Calculations on a neutral Sc-on-Li antisite defect in NbSc₂LiN₄ (Fmm2) (32-atom cell, μi = μi(pure element)) with PET-OMat-S (machine-learned potential) yield a defect formation energy of -2.52 eV.

With DFT-HSE06, we obtain for WNb₂Si₃Ge₃ (C2) a bulk modulus of 191 GPa.

With v2-sregTM, we obtain for AlAg₂Te₃ (Cc) a density of states within about 0.4 eV of the Fermi level of 0.505 states/eV per atom.

With DFT-r2SCAN, we obtain for a Ni dopant on a Rh site in RhNbZr₂ (P4/mmm) (1 in every 8 substituted) a substitution energy of 1.07 eV.

With DFT-HSE06, we obtain for AgAu₅Sc₆(010) surface (Cmmm) (t_film = 7.2 Å) a density of states within about 0.2 eV of the Fermi level of 0.728 states/eV per atom.

Calculations on W₈LaC₉ (Cc) (middle pair) with DFT-r2SCAN yield a shortest distance between the two La atoms of 4.134 Å.

Calculations on Zn₄Ni₅Ir (P4/mmm) with PET-OMat-S (machine-learned potential) yield an elastic constant C44 of 110.2 GPa, a Poisson's ratio (Hill average) of 0.307, a longitudinal speed of sound in a polycrystal of 5.073 km/s, a transverse speed of sound in a polycrystal of 2.677 km/s and an elastic Debye temperature of 387.5 K.

With SevenNet-l3i5 (machine-learned potential), we obtain for InBiS2 (C2/m) a shear modulus (Hill average) of 12.45 GPa, a Young's modulus (Hill average) of 34.52 GPa, a Poisson's ratio (Hill average) of 0.386, a longitudinal speed of sound in a polycrystal of 3.327 km/s, a transverse speed of sound in a polycrystal of 1.433 km/s and an elastic Debye temperature of 161.6 K.

Calculations on a S dopant on a Se site (site 2 of 4) in Zn₂Hg₅Se₇ (P1) (1 in every 14 substituted) with r²SCAN+SOC (remark: doubtful: it includes the strain energy of another functional's geometry) yield a substitution energy of -0.01 eV.

Calculations on Sn₂Ge₃Se₂Te₃(112̄0) surface (R3m) (t_film = 4.2 Å) with DFT-r2SCAN yield a surface energy of 0.19 J/m2.

With DFT-PBEsol, we obtain for Cu₃Ag₇(101) surface (P4/mmm) (t_film = 8.5 Å) a theoretical band gap of 0.00 eV.

Calculations on In substituting for Al in Ag5Al2 (P-1) (1 in 8) with DFT (LDA) yield a density of states within about 0.4 eV of the Fermi level of 0.281 states/eV per atom.

Calculations on a Pt dopant on a Co site in Al₄CoRu₃ (P4/mmm) (1 in every 4 substituted) with PET-OMat-S (machine-learned potential) yield a substitution energy of -1.19 eV.

With CAM-B3LYP, we obtain for a Sn dopant on an Al site (site 1 of 2) in Al₂CaO₄ (P2₁/m) (1 in every 8 substituted) a theoretical gap between filled and empty levels of 4.105 eV, a net spin moment of the cell of 1 μB and a largest spin moment on one atom of 0.318 μB.

Calculations on a thin film exposing the (110) face of SnCsS₃ (~7 Å thick, outermost S replaced by Te) with DFT-r2SCAN yield an ionization energy of 5.13 eV.

With DFT-PBEsol, we obtain for Cu₄Si₂Te₃Se₃ (P1) an energy of mixing from Cu2SiSe3 and Cu2SiTe3 in the Cc structure of 14.15 meV/atom.

With DFT-r2SCAN, we obtain for an Al dopant on a Co site (site 2 of 2) in Co₂B₂O₅ (P1̄) (1 in every 8 substituted) (remark: doubtful: the cell isn't fully relaxed) a theoretical widest gap near the Fermi level of 0.490 eV and a theoretical gap between filled and empty levels of 0.490 eV.

With HSE12s+SOC, we obtain for SnGaAu₃(010) surface (P2₁/m) (t_film = 8.4 Å) a work function of 4.68 eV.

With DFT-r2SCAN, we obtain for a Cd dopant on an Ag site in NbAgCs₂S₄ (P1̄) (1 in every 4 substituted) a substitution energy of 0.62 eV.

With PBEsol+DMFT, we obtain for NiRhP (P6̄2m) a largest lasting moment of a d shell in the paramagnet of 0.036 μB, a largest instantaneous moment of a d shell of 1.182 μB and a mass enhancement of the quasiparticles of 1.149.

Calculations on LuB₁₂(001) surface (Fm3̄m) (t_film = 11.1 Å) with r²SCAN+rVV10 yield a density of states within about 0.2 eV of the Fermi level of 0.159 states/eV per atom.

Calculations on a neutral vacancy on the F sublattice (site 6 of 6) in a sheet of Ta₂MnF₁₂ (30-atom cell, μi = μi(pure element)) with DFT-PBEsol yield a defect formation energy of 5.59 eV.

With DFT (LDA), we obtain for CuAu₄Pd₃(010) surface (C2/m) (t_film = 6.0 Å) (remark: doubtful: the k-mesh, or the interpolation on it, may be too coarse) a work function of 5.55 eV.

With DFT-HSE06, we obtain for a vanadium dopant on a Sn site in zeta′-SnAu₅ (1 in every 4 substituted) a density of states within about 0.4 eV of the Fermi level of 0.256 states/eV per atom, a spin polarisation near the Fermi level of 3.64 %, a net spin moment of the cell of 2.608 μB and a largest spin moment on one atom of 2.475 μB.

With DFT-PBEsol, we obtain for a neutral Cu-on-As antisite defect (next to 3 Ca and 6 Cu) in CuCaAs (P31m) (27-atom cell, μi = μi(pure element)) a defect formation energy of 2.06 eV.

With DFT-HSE06, we obtain for a Nb dopant on a Mo site in GaMo₂C MAX phase (P6₃/mmc) (1 in every 16 substituted) a density of states within about 0.4 eV of the Fermi level of 0.443 states/eV per atom.

Calculations on wurtz-stannite Ag2HgGeS4 (Pmn21) with MS0 yield a mean electron mass of 0.12 m_e.

With DFT (LDA), we obtain for a neutral C interstitial in CuAl7 (P1) (32-atom cell) a density of states within about 0.4 eV of the Fermi level of 0.359 states/eV per atom.

Calculations on WPd4 (I4/m) with EAM (force field) yield a lowest optical phonon at the zone centre (negative if imaginary) of 109.1 cm⁻¹.

With HISS+SOC, we obtain for MgBa₂AsSb(100) surface (Cmc2₁) (t_film = 9.5 Å) an electron affinity of 2.56 eV.

Calculations on In₂CuCa (Cmcm) with DFT-PBEsol yield a density of states within about 0.2 eV of the Fermi level of 0.332 states/eV per atom.

Calculations on Ga₃RhY₃Si₂(101̄0) surface (P6̄2m) (t_film = 17.7 Å) with DFT-r2SCAN yield a mean distance to the nearest neighbour of 2.696 Å, a distance between the film's outermost nuclei of 16.60 Å and a shortest distance between two atoms of 2.574 Å.